Calculated properties

* Ba2Y2O5 (No. 12), H interstitial: derived from the study of a defect (r²SCAN, against HSE06's band edges), and from the study of self-trapping (r²SCAN, with the carrier's self-interaction removed) energy change on substituting a proton for a hole -1.13 eV